When F on O's site next to F on O's site in alpha-Al2O3 in R-3c (charge -2) is calculated with r2SCAN meta-GGA (remark: such values missed their lab check, which had only other elements), the initial-state Al 2p BE shift vs. pristine bulk (one atom, 3.7 Å from defect center) is -1.79 eV and the initial-state Al 2p BE shift vs. pristine bulk (one atom, 4.1 Å from defect center) is -1.27 eV.
We ran r2SCAN meta-GGA on a Si_{N} center in w-AlN (charge -1) (remark: such values missed their lab check, which had only other elements) and found that its Al 2p BE(defective) − BE(pristine), initial state only, 3-atom mean for the lower-valued of 2 kinds of site at 2.2 Å from the defect centre is -1.15 eV, its Al 2p BE(defective) − BE(pristine), initial state only, single atom, higher-valued of 2 kinds of site at 2.2 Å from the defect centre is -0.90 eV and its initial-state Al 2p BE shift vs. pristine bulk (one atom, 2.9 Å from defect center) is -0.04 eV.